According to HISS, TaGe (tantalum germanide) (space group No. 109) (lattice fixed to that of TaP) has a calculated band gap of 0.0 eV. At the r²SCAN+D3(BJ) level, CdHfO3 (space group R-3) shows a calculated band gap of 3.6 eV. According to OFR2, Ta$_2$SiC (space group No. 44) (lattice fixed to that of W$_2$SiC) has a calculated band gap of 0.0 eV. According to TPSS, the Ta-Ru compound Ta$_3$Ru (space group No. 123) has a calculated band gap of 0.0 eV. According to hybrid DFT (HSE06), CaBi$_2$SnO$_6$ (calcium bismuth tin oxide) (space group No. 146) (under uniaxial strain of +1% in the [11$\bar{2}$0] direction) has a calculated band gap of 4.4 eV. According to hybrid DFT (HSE06), NaLiSe (space group P42/mmc) has a calculated band gap of 3.5 eV. At the MS1 level, Sr$_2$PdPtH$_8$ (strontium palladium platinum hydride) (space group No. 12) shows a calculated band gap of 2.2 eV. According to LAK, Ni$_3$SnN (nickel tin nitride) (space group No. 221) ((111) biaxial strain, ε = -1.5%) has a calculated band gap of 0.0 eV. At the DD-RSH-CAM level, BaAlGaSe4 (space group Ama2) shows a calculated band gap of 4.1 eV. According to DFT (r2SCAN), Ba$_2$Al$_4$Si$_3$Sn (space group No. 115) has a calculated band gap of 0.0 eV. At the hybrid DFT (HSE06) level, MgScTiCSn (space group No. 47) shows a calculated band gap of 0.0 eV. According to hybrid DFT (HSE06), the Ti-Zn-Al compound Ti$_6$ZnAl (space group No. 200) has a calculated band gap of 0.0 eV. According to AM05, Ge$_5$Sn$_3$ (space group No. 160) has a calculated band gap of 0.0 eV. According to r²SCAN0, Al$_3$P$_2$N (space group No. 115) has a calculated band gap of 3.1 eV. At the hybrid DFT (HSE06) level, the Fe-Al compound Fe$_4$Al$_3$ (space group No. 139) (under uniaxial strain of +4.5% in the [001] direction) shows a calculated band gap of 0.0 eV. According to WC, the Cr-Al compound Cr$_3$Al (space group No. 225) (lattice fixed to that of Co$_3$Al) (remark: doubtful) has a calculated band gap of 0.0 eV.